Calculated properties

| crystal | case | method | remark | ETS relative to the separated reactants [eV] | activation barrier from the adsorbed state [eV] | inhibitor-induced shift in transition-state energy (inhibited minus uninhibited surface, each at its best site) [eV] |
|---|---|---|---|---|---|---|
| amorphous HfO2 surface bearing 6.7 OH groups per nm² | reaction HfCl4 → HfCl3* + Cl* at a full inhibitor layer of isopropanol (bound by iPrOH + OH* → C3H7O* + H2O; 5.0 per nm²), 1.19 nm² of surface per supercell | HSE06-D3(BJ)//r²SCAN+rVV10 | not checked against measurements; from a constrained structure, not a true saddle; one patch of a glass that a learned potential made | 0.61 | 1.19 | 2.98 |